DFT results

Nb3S4 (Pnnm) | r2SCAN+rVV10 | bulk elastic modulus 123 GPa
ZrPt3 (P63/mmc) | r²SCAN | bulk elastic modulus 240 GPa